Simulation summary

Crystal, Symmetry, Theory, Formation energy per atom [eV/atom]
Cu5NiPt2, "I4/mmm, #139", r2SCAN+rVV10, -0.11